Computed values

When a surface Zn atom (bonded to 4 O; 1.3 Å below the adsorbate-free surface's top heavy atom; one of 2 alike) beside reacted HCl (split into Cl (on Zn) and H (on O)) on hydroxyl-terminated wurtzite ZnO(0001) with bridging OH at a surface density of 5.6 nm⁻² (θ = 0.92 nm⁻²) is calculated with PBEsol ΔSCF on r2SCAN+rVV10 geometries (remark: its lab check passed, but had no case like this; the slab has an unscreened polarization field; the slab's own field lowers the top's lines by roughly 0.2 eV against the substrate's; its calibration, in a metal, may not carry over; other products may be lower), the E_B(Zn 2p3/2) (adsorbate-free surface E_vac = 0, calibrated to one experimental line) is 1024.52 eV.